{"formula": "27R-silicon carbide", "xc": "r²SCAN", "E_f [eV per atom]": -0.30, "experimental value": "SiC (cubic, beta, F-43m): formation enthalpy = -65.3 kJ/mol (298.15 K)"}